DFT results

According to scalar-relativistic ωB97M-V, the aluminum–titanium neutral-atom pair in isolation (lowest electronic state found, head-on collision, by centre-of-mass energy) (remark: not checked against measurements) has a distance of closest approach (at 1000 eV) of 0.4283 Å and a distance of closest approach (at 3000 eV) of 0.2738 Å.
According to scalar-relativistic CCSD(T), the potassium–rubidium neutral-atom pair in isolation (lowest electronic state found, spin-unrestricted) (remark: unlike r2SCAN's) has a net number of unpaired spins (0.4 Å apart) of 0.00 and a net number of unpaired spins (1.1 Å apart) of 2.
According to r2SCAN-D4//ωB97X-D3(BJ), the gas-phase dissociation Sb(SH) → Sb + SH (remark: not checked against measurements) has a bond dissociation energy at 0 K of 2.44 eV.
According to r2SCAN+rVV10, monoclinic (P21/c) HfO2 with Al on 6.25% of the cation sites and compensating vacancies on 1.56% of the O sites (clamped to the polar phase's (111) plane at -2% biaxial strain, in its own lowest orientation, one quasi-random Hf30Al2O63 cell) (remark: not checked against measurements; the monoclinic phase is strongly distorted) has a mean static permittivity (at fixed strain) of 20.1, a static permittivity normal to the film (at fixed strain, with its long axis at about 55° to the film's normal, its twofold axis at about 55° to the film's normal and the normal within its acute angle) of 18.6, a mean optical permittivity of 4.48, a lowest principal static permittivity (at fixed strain) of 14.4, a middle principal static permittivity (at fixed strain) of 19.8 and a highest principal static permittivity (at fixed strain) of 26.2.
According to binary-encounter-Bethe (BEB) theory on Hartree-Fock orbitals with an ωB97M-V threshold, gaseous PdF4 (name: palladium tetrafluoride) (remark: not checked against measurements; its ionization threshold is unsure; Hartree-Fock's electronic state may differ from DFT's) has a peak total electron-impact ionization cross section of 7.23 Å² and an electron energy at the peak of the ionization cross section of 127 eV.
At the B3LYP-D4/C-PCM level, the second transition state in the aqueous cleavage of the Si-Si bond of Si(GeH3)2(OH)-SiH3 (a cluster model of SiGe) by HF2⁻ (3 further explicit waters, etchant at 1 mol/L, associative path; at this point: Si-Si breaks) shows a Si-Si distance (bond to the leaving group) of 3.363 Å and a magnitude of the imaginary frequency of 127 cm-1.
According to HSE06 on r2SCAN+rVV10 geometries, monoclinic (P21/c) HfO2 with Se on 6.25% of the anion sites (stress-free, Hf32O60Se4 cell) (remark: not checked against measurements) has a theoretical band gap (counting any defect levels) of 4.23 eV.
According to HSE06 (relaxed in HSE06), the N-for-O substitution in amorphous In-Zn oxide with 1 In to every 2 Zn (at an O site originally bonded to Zn at 1.86 Å, Zn at 1.90 Å, Zn at 1.90 Å) (remark: a learned potential made the glass; not checked against measurements, and a related check on crystals missed; one site in one model) has an effective correlation energy U of 0.14 eV.
According to scalar-relativistic Hartree-Fock, an isolated pair of neutral Cl and Sn atoms (lowest electronic state found, classical scattering by the repulsive part of the potential, by centre-of-mass energy) (remark: not checked against measurements) has a momentum-transfer cross section (at 100 eV) of 4.41 Å², a momentum-transfer cross section (at 300 eV) of 2.59 Å², a momentum-transfer cross section (at 1000 eV) of 1.35 Å² and a momentum-transfer cross section (at 3000 eV) of 0.655 Å².
At the r2SCAN level, an O atom (bonded to 3 In; 2.97 Å from the defect) at an O vacancy (charge +2; the missing O was bonded to 3 In and 1 Zn; nearest metals Zn at 1.9 Å, In at 1.9 Å, In at 2.6 Å, In at 2.9 Å and In at 3.0 Å) in amorphous In-Ga-Zn oxide (In:Ga:Zn = 3:1:2) (remark: not checked against measurements; a learned potential made the glass; without the cell's charged background, about 0.2 eV higher per unit of positive charge; with the core hole its sign may differ) shows an initial-state O 1s binding-energy shift (relative to its element's mean in the defect-free film) of -0.11 eV and an initial-state O 1s binding-energy shift (relative to the same atom without the defect) of -0.05 eV.
According to r2SCAN + T-matrix and Boltzmann transport, a La atom occupying a Ge lattice site in zincblende Ge0.5Si0.5 (ordered model, charge -1, La relaxed off the site, like an interstitial beside a vacancy, no free-carrier scattering, 1e20 defects/cm³) (remark: this method missed its lab check on dopants that give free carriers; the real, disordered material conducts heat much less well; rough, as an atom is too loosely held to be harmonic) has a lattice thermal conductivity at 200 K of 27.8 W/(m K), a lattice thermal conductivity at 400 K of 18.1 W/(m K) and a lattice thermal conductivity at 600 K of 14.6 W/(m K).
At the r2SCAN+rVV10 level, O3/Ge(100)-(2×1)-H (one H bonded to each dimer atom) (coverage 0.78 per nm², reacted: O3H (with H from the surface, on Ge)) (remark: not checked against measurements; other products may be lower) shows a reactive adsorption energy from the gas (negative if exothermic) of -2.84 eV.